Cs4CdHgBr2 (#38) | r2SCAN+SOC | N(E) within ~0.4 eV of E_F: 0.396 states/eV per atom | energy of mixing ΔE_mix (reference states: Cs2HgBr and Cs2CdBr, both in space group Cmcm): -4.429 meV/atom
Ti3CoRh2 (P4/mmm) | BEEF-vdW (remark: doubtful) | spin polarization P close to the Fermi level: 8.83 %
Mg6ZnO7 (#139), under biaxial strain of +1.6% in the (110) plane | DFT-r2SCAN | mean atomic volume: 9.5 Å3/atom
LaPt2In2B (#123) | PET-OMat-S (machine-learned potential) | mean atomic volume: 20.1 Å3/atom
CoBiS (#31) | DFT-r2SCAN | E_f: -0.20 eV/atom
InGaAl2Sb4 (#156) | SCAN+rVV10 (remark: doubtful: the cell isn't fully relaxed) | computed bandgap energy: 0.02 eV
Li2MgI4 (Cmmm) | DFT-PBEsol | mean atomic volume: 29.4 Å3/atom
CaCdCu4O6 (Pmm2), -1.5% biaxial strain in the (100) plane | DFT-r2SCAN | N(E) within ~0.4 eV of E_F: 0.282 states/eV per atom | E_strained − E_unstrained: 1.921 meV/atom | mean in-plane normal stress in the tension-positive convention: -1.734 GPa